Computed values

r2SCAN+rVV10 gives the (010) surface of Ga2V2O7 (C2/m) (8.5 Å film) a surface energy γ of 1.2 J/m^2.

HSE06 hybrid DFT gives the (100) face of EuC2 (I4/mmm) (5.7 Å film) a net magnetic moment μ of 2.3 μB per atom.